First-principles data

compound; space group; case; theory; remark; result
YWN3; C2/c; interstitial N; r2SCAN with HSE06 band edges; further charges may be stable; "(-1/-3) level relative to the valence band maximum 2.91 eV; (-1/-3) level's depth below the conduction band minimum 0.47 eV"
Cd₄OS₃; #31; sulfur antisite on the cadmium site, site 2a at 0 0.82 0.45; r2SCAN with HSE06 band edges; -; "(+2/+1) level relative to the valence band maximum 0.68 eV; (+2/+1) level's depth below the conduction band minimum 1.09 eV; (+1/0) level relative to the valence band maximum 0.87 eV; donor ionization energy (+1/0) 0.90 eV"
Ga₄Co₂Mn; #123; dilute Si impurity; r2SCAN; "it replaces Ga; with a chemical potential of -0.15 eV for the replaced atom"; solution energy E_sol (elemental solute reference) -0.27 eV
Ni₄Sc₃Ge₄ (121); #71; Ni-terminated, with Ge beneath; r2SCAN; -; shift of the outer Ni atoms toward the vacuum, relative to the slab midplane -0.29 Å